DFT results

Sr2TiRuO6 in I4/m, #87; PBEsol; net spin moment: 0.0 μ_B/atom